Simulation summary

formula, system, functional, remark, lattice thermal conductivity at 300 K with a boundary scattering length of 20 nm [W/(m·K)], lattice thermal conductivity at 300 K with a boundary scattering length of 100 nm [W/(m·K)], lattice thermal conductivity at 300 K with a boundary scattering length of 1000 nm [W/(m·K)]
zinc-blende carborundum, "O dopant on a C site (O_{C}), charge +1, 1 unpaired electron, no free-carrier scattering, 1e20 defects/cm³", PBEsol (partly with r²SCAN force constants) + T-matrix and Boltzmann transport, the same calculation in r2SCAN missed its lab check on dopants that give free carriers; the defect's scattering is probably a little low; leaves out scattering by the defect's spin or reorientation, 32.2, 76.6, 137